## HgMg$_{3}$O$_{4}$ in Pmn2$_{1}$, #31
HSE06 results
HSE06 minimum same-k energy spacing from the lowest conduction band to the next near the conduction band minimum (up to 5 eV): 2.44 eV

## GeN$_{4}$SiZn$_{2}$ in P2$_{1}$, #4
HSE06 results
HSE06 minimum same-k energy spacing from the lowest conduction band to the next near the conduction band minimum (up to 5 eV): 2.38 eV

## Bi$_3$AlO$_6$ in Cmc2$_1$
HSE06 results
HSE06 minimum same-k energy spacing from the lowest conduction band to the next near the conduction band minimum (up to 5 eV): 0.28 eV

## rhombohedral Al4C3 in R-3m
HSE06 results
HSE06 minimum same-k energy spacing from the lowest conduction band to the next near the conduction band minimum (up to 5 eV): 1.49 eV

## GaO$_{6}$ScZn$_{3}$ in R3m, #160
HSE06 results
HSE06 minimum same-k energy spacing from the lowest conduction band to the next near the conduction band minimum (up to 5 eV): 1.31 eV

## hexagonal GaInO$_{3}$ in P6$_{3}$/mmc, #194
HSE06 results
HSE06 minimum same-k energy spacing from the lowest conduction band to the next near the conduction band minimum (up to 5 eV): 1.88 eV

## scheelite-type SrMoO4 in I41/a
HSE06 results
HSE06 minimum same-k energy spacing from the lowest conduction band to the next near the conduction band minimum (up to 5 eV): 0.14 eV

## Lu$_{3}$O$_{7}$Sb in Cmcm, #63
HSE06 results
HSE06 minimum same-k energy spacing from the lowest conduction band to the next near the conduction band minimum (up to 5 eV): 1.79 eV